{"compound": "AlScO₃ (100)", "space_group": "C2/m, #12", "method": "the study of adsorption in HSE06 (starting from r2SCAN's structures)", "adsorption energy E_ads of NH₃ calculated with the HSE06 hybrid functional [eV]": -0.64}